Simulation summary

Calculations on monoclinic Al8CoNi3 in C2/m with MACE-MPA-0 (machine-learned potential) yield a bulk elastic modulus of 107 GPa. With PBE, we obtain for tetragonal ordered Al0.5Ga0.5P in P-4m2 ((2,2) superlattice) a bulk elastic modulus of 80 GPa. Calculations on monoclinic Cd3S2SeTeZn in Pm ((1,1) superlattice) with PET-MAD-S 1.6 (machine-learned potential) yield a bulk elastic modulus of 51 GPa. With PET-OMat-S (machine-learned potential), we obtain for monoclinic O8TiV2W in P2 ((1,1) superlattice) a bulk elastic modulus of 185 GPa. With SevenNet-0 (machine-learned potential), we obtain for Sc2AlGaN4 in Cm (1 + 1 superlattice) a bulk elastic modulus of 214 GPa. Calculations on monoclinic Fe2Ni4PdPt in Pm ((2,2) superlattice) with EAM (force field) yield a bulk elastic modulus of 164 GPa. Calculations on monoclinic AsGa3In3P5 in Cm ((1,1) superlattice) with MACE-MPA-0+D3(BJ) (machine-learned potential) yield a bulk elastic modulus of 74 GPa. With PET-OMat-S (machine-learned potential), we obtain for orthorhombic ordered Zr0.5Ti0.5Si in Pmc21 ((4,4) superlattice) a bulk elastic modulus of 139 GPa. Calculations on monoclinic AgF8RbY2 in P2/m ((1,1) superlattice) with SevenNet-l3i5+D3(BJ) (machine-learned potential) yield a bulk elastic modulus of 59 GPa. With PET-OMAD-S (machine-learned potential), we obtain for tetragonal AuYZn in I4mm a bulk elastic modulus of 86 GPa. Calculations on tetragonal CoCrMnRh in P4/nmm ((1,1) superlattice) with PET-OMat-S (machine-learned potential) yield a bulk elastic modulus of 189 GPa. With PET-MAD-S 1.6+D3(BJ) (machine-learned potential), we obtain for tetragonal ordered InP0.5Sb0.5 in P-4m2 a bulk elastic modulus of 54 GPa.